Simulation summary

Q: What does HSE06 give for Ga on Si's site next to interstitial H in zinc-blende SiGe (space group F-43m) (an ordered alloy, charge -1, spin 1/2, about Cs symmetry, nucleus: Si with 4 Ge at 2.38 to 2.40 Å, 8.23 Å from the atom with the most spin) (remark: this charge is never the stable one; probably depends on the cell's size; the isotropic part lacks core polarization)?
A: The weakest principal silicon-29 hyperfine coupling is -19.3 MHz, the ²⁹Si A-tensor principal component of second-largest magnitude is -19.8 MHz and the ²⁹Si HF tensor principal value A$_{ii}$ (largest in magnitude) is -22.1 MHz.

Task: estimate the HSE06 result for Be on Si's site next to interstitial F in 4H-SiC (space group P63mc) (4H polytype, charge 0, spin 1/2, on the hexagonal site of Si, about Cs symmetry, nucleus: Si with 4 C at 1.88 to 1.89 Å, 4.54 Å from the atom with the most spin) (remark: the isotropic part lacks core polarization).
Answer: weakest principal silicon-29 hyperfine coupling -6.42 MHz, ²⁹Si A-tensor principal component of second-largest magnitude -6.56 MHz and ²⁹Si HF tensor principal value A$_{ii}$ (largest in magnitude) -11.6 MHz

Q: What does HSE06 give for Sb on Hf's site in HfSiO4 (space group I41/amd) (charge -2, spin 1/2, about D2d symmetry, nucleus: Si with 4 O at 1.61 to 1.63 Å, 3.66 Å from the atom with the most spin, mean of 4 alike) (remark: this charge is never the stable one; the isotropic part lacks core polarization)?
A: The weakest principal silicon-29 hyperfine coupling is 1.03 MHz, the ²⁹Si A-tensor principal component of second-largest magnitude is 1.59 MHz and the ²⁹Si HF tensor principal value A$_{ii}$ (largest in magnitude) is 1.67 MHz.

Task: estimate the HSE06 result for a nearest-neighbor Bi$_{\mathrm{Si}}$–Zn$_{\mathrm{Si}}$ pair in silicon (Si) (charge 0, spin 1/2, about Cs symmetry, nucleus: Si with 4 Si at 2.36 Å, 3.75 Å from the atom with the most spin, mean of 2 alike) (remark: probably depends on the cell's size; the isotropic part lacks core polarization).
Answer: weakest principal silicon-29 hyperfine coupling -5.14 MHz, ²⁹Si A-tensor principal component of second-largest magnitude -5.53 MHz and ²⁹Si HF tensor principal value A$_{ii}$ (largest in magnitude) -18.7 MHz

Q: What does HSE06 give for a nearest-neighbor C$_{\mathrm{N}}$–Mg$_{\mathrm{Si}}$ pair in β-silicon nitride (space group P6$_3$/m, no. 176) (charge 0, spin 1/2, on the N site with 3 Si at a mean 1.73 Å, about C1 symmetry, nucleus: Si with 3 N at 1.71 to 1.73 Å and 1 C at 1.91 Å, 1.91 Å from the atom with the most spin, the lower in isotropic coupling's size of 2 such) (remark: the isotropic part lacks core polarization)?
A: The weakest principal silicon-29 hyperfine coupling is 12.0 MHz, the ²⁹Si A-tensor principal component of second-largest magnitude is 17.2 MHz and the ²⁹Si HF tensor principal value A$_{ii}$ (largest in magnitude) is 19.3 MHz.

Task: estimate the HSE06 result for Mn$_{\mathrm{Si}}$ in sinoite (disilicon dinitride oxide) (charge -1, spin 2, about C1 symmetry, nucleus: Si with 1 O at 1.63 Å and 3 N at 1.68 to 1.73 Å, 2.96 Å from the atom with the most spin) (remark: the isotropic part lacks core polarization).
Answer: weakest principal silicon-29 hyperfine coupling -3.95 MHz, ²⁹Si A-tensor principal component of second-largest magnitude -4.47 MHz and ²⁹Si HF tensor principal value A$_{ii}$ (largest in magnitude) -6.15 MHz

Task: estimate the HSE06 result for a nearest-neighbor Si$_{\mathrm{Zr}}$–Sr$_{\mathrm{Zr}}$ pair in monoclinic zirconia (space group P2$_1$/c, no. 14) (charge -1, spin 1/2, about C1 symmetry, nucleus: Si with 4 O at 1.62 to 1.69 Å, part of the defect, 3.07 Å from the atom with the most spin) (remark: this charge is never the stable one; the isotropic part lacks core polarization).
Answer: weakest principal silicon-29 hyperfine coupling 10.8 MHz, ²⁹Si A-tensor principal component of second-largest magnitude 11.9 MHz and ²⁹Si HF tensor principal value A$_{ii}$ (largest in magnitude) 12.6 MHz

Q: What does HSE06 give for C on O's site next to Si on Ga's site in beta-Ga2O3 (space group C2/m) (charge 0, spin 1/2, on the Ga site with 4 O at a mean 1.84 Å and the O site with 3 Ga at a mean 1.87 Å, about C1 symmetry, nucleus: Si with 3 O at 1.67 to 1.68 Å and 1 C at 1.77 Å, part of the defect, 1.77 Å from the atom with the most spin) (remark: the isotropic part lacks core polarization)?
A: The weakest principal silicon-29 hyperfine coupling is 42.0 MHz, the ²⁹Si A-tensor principal component of second-largest magnitude is 48.9 MHz and the ²⁹Si HF tensor principal value A$_{ii}$ (largest in magnitude) is 49.3 MHz.

Task: estimate the HSE06 result for Si on Hf's site next to Ti on Hf's site in HfO2 (space group Pca21) (charge -3, spin 3/2, about C1 symmetry, nucleus: Si with 3 O at 1.67 to 1.70 Å, part of the defect, 3.24 Å from the atom with the most spin) (remark: a state with opposed spins is lower; the ground state is unsure; the electron may be partly the host's own; the isotropic part lacks core polarization).
Answer: weakest principal silicon-29 hyperfine coupling -520 MHz, ²⁹Si A-tensor principal component of second-largest magnitude -521 MHz and ²⁹Si HF tensor principal value A$_{ii}$ (largest in magnitude) -581 MHz

Q: What does HSE06 give for a nearest-neighbor Ga$_{\mathrm{As}}$–Si$_{\mathrm{As}}$ pair in gallium arsenide (GaAs) (charge 0, spin 1/2, about C1 symmetry, nucleus: Si with 4 Ga at 2.36 to 2.45 Å, part of the defect, 4.09 Å from the atom with the most spin) (remark: sensitive to the k-mesh; the isotropic part lacks core polarization)?
A: The weakest principal silicon-29 hyperfine coupling is 0.76 MHz, the ²⁹Si A-tensor principal component of second-largest magnitude is 1.28 MHz and the ²⁹Si HF tensor principal value A$_{ii}$ (largest in magnitude) is -2.72 MHz.